| Crystal | Case | Theory | Remark | Reduction of the lattice thermal conductivity at 300 K [%] | Added thermal resistivity at 300 K [m K/kW] |
|---|---|---|---|---|---|
| 4H-carborundum | Sn-for-C substitution, 4H, hexagonal carbon site, +2 charge state, defect density 1e20 cm⁻³, electron-phonon scattering neglected, isotropic average | PBEsol (partly with r2SCAN force constants) + T-matrix and Boltzmann transport | the same calculation in r2SCAN missed its lab check on dopants that give free carriers; the defect's scattering is probably a little low; rough, as its electronic state depends on the k-points; the force constants are rough; sensitive to a small gap between the defect's levels | 77 | 8.0 |